Calculated properties

Calculations on Hf3 O1 (space group P-31m, no. 162) with DFT (PBEsol) yield a shear modulus of 91 GPa and a Young's modulus of 230 GPa.

Calculations on Lu3HfTe4 (space group Pm-3m) with r2SCAN+rVV10 yield a shear modulus of 25 GPa and a Young's modulus of 68 GPa.

Calculations on Mg6CBi2 (space group Fm-3m) with DFT (r2SCAN) yield a shear modulus of 32 GPa and a Young's modulus of 79 GPa.

Calculations on Ca2 Na7 Pd1 (space group P4/mmm, no. 123) with DFT (r2SCAN) yield a shear modulus of 6 GPa and a Young's modulus of 16 GPa.